DFT results

Compound, Symmetry, Functional, Density [g/cm3], DOS at EF [per eV per atom]
Mn5Si3C, "P6_3/mcm, hexagonal", LDA, 6.87, 0.97